First-principles data

crystal, symmetry, system, functional, elastic strain energy [meV atom⁻¹], uniaxial stress (tension positive) [GPa]
LiAgAl2Sn2Se8, Imm2, "+1.5% uniaxial strain along [001], other dimensions held", PBEsol, 1.123, 1.079